Computed values

LiVSiO4 (space group Cmcm); r²SCAN; largest local magnetic moment (spin contribution): 1.850 Bohr magnetons
SnCd₄S₄Se (space group #160), on the lattice of SnGe4S4Se; rev-vdW-DF2; average nearest-neighbor distance ⟨dNN⟩: 2.764 Å